Task: estimate the B2GP-PLYP-D3(BJ)//ωB97X-D3(BJ) result for the gas-phase dissociative electron attachment e⁻ + TaCl4(NEtMe) → TaCl4⁻ + NEtMe (remark: not checked against measurements; a ground state's spin is unsure).
Answer: thermochemical threshold energy at 0 K 1.76 eV

Q: What does r2SCAN on r2SCAN+rVV10 geometries give for the reaction Si-O + H2 → Si-H + H-O of one molecule with one Si-O bond in organosilicate glass (SiCOH) with CH3/Si = 2/3 (Si27C18O45H54 model) (at one 1.63 Å bond picked for a low product, with the attacked Si bonded to 3 O and 1 C, and the leaving O to 2 Si at an angle of 140° to the bond) (remark: the same calculation in r2SCAN+rVV10 missed its lab check on reaction energies; the glass is a bond-switching model)?
A: The reaction energy (from the free gas and the empty glass, negative if favourable) is 0.93 eV.

Task: estimate the RPBE//r2SCAN+rVV10 result for the reaction Hf* + 4 Cl* + 2 Hacac(g) → Hf vacancy + HfCl2(acac)2(g) + 2 HCl(g) at a top Hf atom (originally bonded to 4 O and 3 Cl) on chlorinated m-HfO2(-111) with 9.2 Cl/nm² (1.31 nm² cell) (remark: r2SCAN+rVV10 missed its lab check on which materials etch; includes the strain of a crowded layer; may include a rearrangement of the surface).
Answer: overall reaction energy per atom removed -2.67 eV

Q: What does HSE06 give for wurtzite Zn0.67Mg0.33O with Be on 16.7% of the cation sites (stress-free, one quasi-random Zn24Mg16Be8O48 cell, single domain) (remark: not checked against measurements)?
A: The elastic constant C11 is 225 GPa, the elastic constant C12 is 115 GPa, the elastic constant C13 is 104 GPa, the elastic constant C33 is 210 GPa and the elastic constant C44 is 55 GPa.